Calculated properties

Stillinger-Weber (force field) gives Cd<sub>3</sub>HgSTe<sub>3</sub> [R3m, rhombohedral] an incompressibility of 47 GPa.